According to CCSD(T) with measured sublimation enthalpies and rev-vdW-DF2's formation energy of the solid, the reaction Ti(N(CH3)2)3Cp(g) + 4 Al(CH3)3(g) + 9/2 H2(g) → Al3Ti(s) + AlCp(g) + 3 HCN(g) + 15 CH4(g) has a 298 K reaction enthalpy of -3.07 eV. According to LC-ωPBE-D3(BJ)/SMD//B3LYP-D4, aqueous Si-Ge scission with HF as the etching species (Si(OH)F$_2$-GeH$_3$ cluster for SiGe) (extra explicit waters: 3, etchant: 1 M, mechanism: associative) (remark: this method missed its lab check; ωB97M-V's barriers for Ge and SiGe are far above those from measured etch rates) has a free energy of activation ΔG$_{act}$ (25 °C, max. rise from reactants or any prior minimum) of 95.3 kJ/mol and a log10 of the Eyring rate constant per bond (s⁻¹) at 25 °C and 1 M etchant of -3.9. According to HSE06, interstitial H near the interface of amorphous Al2O3 on ZnO(11-20) (5.5 Å into the ZnO from interface 1, bonded to 1 O at charge +1, bonded to 3 Zn at charge -1) (remark: one site in one model; this method missed its lab check) has an isotropic H-1 hyperfine coupling constant of the atom with the largest spin density, charge state 0 of 1131.9 MHz. At the PBEsol on HSE06 geometries level, a $\mathrm{N_{O}}$-$\mathrm{N_{O}}$ pair in sinoite (disilicon dinitride oxide) (charge +1, spin 1/2, about Cs symmetry, nucleus: O with 2 Si at 1.62 Å, 4.01 Å from the atom with the most spin) shows an isotropic ¹⁷O HFCC of -0.67 MHz, an anisotropic part b of the ¹⁷O hyperfine interaction (A∥ = a$_{iso}$ + 2b) of -0.77 MHz, a ¹⁷O NQCC of -4.92 MHz and a net unpaired spin inside the atomic Voronoi polyhedron of 0.005 electrons.